Computed values

According to rev-vdW-DF2, ring-closed C(CH2CH3)CH2CH2CH2CH2 adsorbed on the aluminum-terminated (10-11) face of Ni2Al3 has a nearest surface Al distance from adsorbate C of 2.08 Å and a longest C-C bond length in the adsorbate of 1.56 Å. At the rev-vdW-DF2 level, Al(CH3)3 adsorbed on an aluminum-terminated Al3Ta(110) slab precovered with 15.1 fluorine atoms per nm² (slab area 1.4 × 10⁻¹⁴ cm² per cell) (remark: the surface itself rearranges; the layer rearranges into a lower form than its reference; the layer has a lower arrangement that the search missed; the search may have missed a lower arrangement of the layer; may include a further rebuilding of the surface) shows a nearest surface Al distance from adsorbate C of 2.03 Å and a r_max(Al–C), adsorbate-internal bonds of 2.29 Å. At the rev-vdW-DF2 level, CH3C(CH2)CH2 adsorbed on Al/Cu-terminated η2-CuAl(001) (axes b < c < a) shows a nearest surface Al distance from adsorbate C of 2.15 Å and a longest C-C bond length in the adsorbate of 1.50 Å.